When the reaction O-SiH(NMe2)2* + H → O-SiH(NMe2)(NMeCH2)* + H2 (hydrogen abstraction by a radical; following O-H* + SiH(NMe2)3 → O-SiH(NMe2)2* + HNMe2; the grafted Si is bonded to one O of the surface) on α-cristobalite SiO2(101) surface with a single-silanol density of 4.9 nm⁻² (1.63 nm² cell) is calculated with RPBE//r2SCAN+rVV10 (remark: not checked against measurements), the transition-state energy relative to the adsorbed state is 0.00 eV, the energy of the transition state above the separated reactants is 0.08 eV, the reverse activation barrier measured from the adsorbed final state is 0.56 eV and the overall reaction barrier, maximum energy rise from any state to a subsequent state, including product desorption is 0.08 eV.